Computed values

orthorhombic perovskite calcium titanate by r2SCANh -> electronic permittivity 5.23, lowest optical vibration at Γ 5 cm⁻¹, highest vibration at Γ, with the longitudinal shift 832 cm⁻¹; vs lab value: electronic permittivity = 6 (300 K)
sodium tantalate (space group R-3c) by B3LYP -> electronic permittivity 4.42, lowest optical vibration at Γ -90 cm⁻¹, highest vibration at Γ, with the longitudinal shift 947 cm⁻¹
InNaSe2 (space group R-3m) by r²SCAN -> electronic permittivity 6.48
CdCu2GeSe2S2 (space group C2) by r²SCAN -> electronic permittivity 9.71, lowest optical vibration 54 cm⁻¹, highest vibration at Γ, with the longitudinal shift 368 cm⁻¹, largest principal refractive index 3.22, mean Born charge of Ge 2.78 e
grossular (Al2Ca3Si3O12) by r2SCAN0 -> electronic permittivity 2.88, lowest optical vibration at Γ 158 cm⁻¹, highest vibration at Γ, with the longitudinal shift 1040 cm⁻¹
Ti3Ba4O10 (space group Fmm2) by r²SCAN -> electronic permittivity 4.97, lowest optical vibration at Γ 64 cm⁻¹, highest vibration at Γ, with the longitudinal shift 679 cm⁻¹
Tm2Te4O11 (space group C2/c) by r2SCANh -> electronic permittivity 4.24, lowest optical vibration at Γ 40 cm⁻¹, highest vibration at Γ, with the longitudinal shift 836 cm⁻¹
Au2BaGeSe4 (space group I222) by r²SCAN -> electronic permittivity 7.39
Rh2O3 (space group R-3c) by PBEsol -> electronic permittivity 19.60, lowest optical vibration at Γ 200 cm⁻¹, highest vibration at Γ, with the longitudinal shift 630 cm⁻¹, width of negative permittivity between 770 and 1250 cm⁻¹ 0 cm⁻¹
thortveitite-type cadmium pyroarsenate by PBE0 -> electronic permittivity 3.17, lowest optical vibration at Γ 14 cm⁻¹, highest vibration at Γ, with the longitudinal shift 1022 cm⁻¹
orthorhombic calcium zirconate (space group Pnma) by r²SCAN -> electronic permittivity 4.26, lowest optical vibration at Γ 91 cm⁻¹, highest vibration at Γ, with the longitudinal shift 770 cm⁻¹
Ag2BeGeO4 (space group I-4) by HSE06 -> electronic permittivity 3.91, lowest optical vibration at Γ 70 cm⁻¹, highest vibration at Γ, with the longitudinal shift 852 cm⁻¹
MgCu2SiTe4 (space group I-42m) by HSEsol -> electronic permittivity 8.13, lowest optical vibration at Γ 50 cm⁻¹, highest vibration at Γ, with the longitudinal shift 389 cm⁻¹
FeBi2S4 (space group Pnma) by HSE06, on the structure from r2SCAN -> electronic permittivity 10.36
Tm2PbS4 (space group Pnma) by HSE06 -> electronic permittivity 6.75, lowest optical vibration at Γ 15 cm⁻¹, highest vibration at Γ, with the longitudinal shift 341 cm⁻¹
wolframite-type scandium niobate (space group P2/c) by r2SCANh -> electronic permittivity 4.70, lowest optical vibration at Γ 143 cm⁻¹, highest vibration at Γ, with the longitudinal shift 867 cm⁻¹
Fe5P4O16 (space group P-1) by HSE06, on the structure from r2SCAN+U -> electronic permittivity 3.38
ZrGe7O16 (space group Immm) by HSE06 -> electronic permittivity 3.97, lowest optical vibration at Γ 36 cm⁻¹, highest vibration at Γ, with the longitudinal shift 912 cm⁻¹
Ti3La4O12 (space group R-3) by r²SCAN -> electronic permittivity 5.50, lowest optical vibration at Γ 86 cm⁻¹, highest vibration at Γ, with the longitudinal shift 755 cm⁻¹, mean frequency of the polar vibrations 131 cm⁻¹
beta-magnesium arsenide (space group P-3m1) by r2SCANh -> electronic permittivity 8.51, lowest optical vibration at Γ 114 cm⁻¹, highest vibration at Γ, with the longitudinal shift 331 cm⁻¹
CuBSeS (space group Cc) by r2SCANh -> electronic permittivity 7.66, lowest optical vibration at Γ 89 cm⁻¹, highest vibration at Γ, with the longitudinal shift 668 cm⁻¹
rubidium tetraperoxomolybdate(VI) (space group P2_1/c) by r2SCANh -> electronic permittivity 2.62, lowest optical vibration at Γ 33 cm⁻¹, highest vibration at Γ, with the longitudinal shift 976 cm⁻¹
rutile MgF2 (space group P42/mnm) by r²SCAN -> electronic permittivity 1.95, lowest optical vibration at Γ 85 cm⁻¹, highest vibration at Γ, with the longitudinal shift 623 cm⁻¹; vs lab value: electronic permittivity = 1.9 (rutile)
AgAl3As2Te2 (space group P-4m2) by HSE06 -> electronic permittivity 7.72, lowest optical vibration at Γ 36 cm⁻¹, highest vibration at Γ, with the longitudinal shift 383 cm⁻¹
Y3KF10 (space group Fm-3m) by r2SCAN0 -> electronic permittivity 2.21, lowest optical vibration at Γ 68 cm⁻¹, highest vibration at Γ, with the longitudinal shift 567 cm⁻¹
SiSe (space group Cmc21) by r²SCAN -> electronic permittivity 7.59
strontium scandate (space group Cmcm) by r²SCAN -> electronic permittivity 4.20, lowest optical vibration at Γ 97 cm⁻¹, highest vibration at Γ, with the longitudinal shift 704 cm⁻¹
AsIO5 (space group Cc) by HSE06 -> electronic permittivity 3.62, lowest optical vibration at Γ 70 cm⁻¹, highest vibration at Γ, with the longitudinal shift 957 cm⁻¹
orthorhombic chromium vanadate (space group Cmcm) by HSE06, on the structure from r2SCAN -> electronic permittivity 4.64
AlGd3O6 (space group Cmc2_1) by HSE06, on the structure from r2SCAN+U -> electronic permittivity 3.68
Li3Sb2B3O9 (space group P2_1/c) by r2SCANh -> electronic permittivity 3.40, lowest optical vibration at Γ 40 cm⁻¹, highest vibration at Γ, with the longitudinal shift 1445 cm⁻¹
Nb2Ca4O9 (space group P2_1/c) by HSE06 -> electronic permittivity 3.93, lowest optical vibration at Γ 77 cm⁻¹, highest vibration at Γ, with the longitudinal shift 821 cm⁻¹